compound  symmetry  experiment  functional  theoretical minimum direct band gap [eV]
triclinic Fe5Ti3O12  P1, no. 1  -  DFT (r2SCAN)  0.37
rhombohedral Cs2LiAlF6  R-3m, no. 166  -  DFT (r2SCAN)  8.23
cubic MgCl2  Fm-3m, no. 225  MgCl2 (R-3m): band gap = 9.2 eV  hybrid DFT (HSE06)  5.04
tetragonal CdSO4  I-42m, no. 121  -  DFT (r2SCAN)  4.81